DFT results

Formula; Symmetry; System; Functional; Remark; M_tot per cell [μB]; max. atomic spin moment m_s [μB]
Pt2AgS4; P2/m; As substituting for S (next to 2 Ag and 2 Pt), 1 in 16; PBEsol; doubtful: the moment doesn't fit the electron count, so bands are partly filled on this k-mesh; 0.775; 0.207
CdSnSiO5; C2/c; Al substituting for Si, 1 in 4; r2SCAN; -; 1; 0.238
magnesium aluminate spinel; Fd-3m; Pt atom occupying a Mg lattice site, 1/8 substitution; TASK; -; 1.994; 1.367
AgHgPS4; Pc; Sb atom occupying a S lattice site (site 1 of 4), 1/16 substitution; r2SCAN+D3(BJ)-ATM; -; 1; 0.270
monoclinic indium germanate; -; Sr atom occupying an In lattice site, 1/6 substitution; r2SCAN; -; 1; 0.200
ordered MoSSe0.75Te0.25; Cm; neutral Se vacancy (site 1 of 3), 24-atom supercell; LDA; -; 0.000; 0.000
K2NaMnCl6; I4/m; Ba atom occupying a K lattice site, 1/6 substitution; r2SCAN; -; 13; 4.145
CsCr5S8; C2/m; neutral He interstitial, 28-atom supercell; r2SCAN+rVV10; not the ground state; 30; 2.931
barium zirconate; I4/mcm; Sr atom occupying a Zr lattice site, 1/8 substitution; mBEEF; -; 2.001; 0.206
ZnV2O4; R3m; neutral Zn vacancy (4-fold site), 28-atom supercell; N12; doubtful: the run may have ended in a false, metastable or unconverged electronic or spin state; 12.04; 1.698
KCaAs; P4/nmm; neutral As vacancy, 24-atom cell; LDA; -; 0.987; 0.066
CaB4O7; Pmn21; Cd substituting for B (site 2 of 2), 1 in 16; r2SCAN+D3(BJ); -; 1; 0.503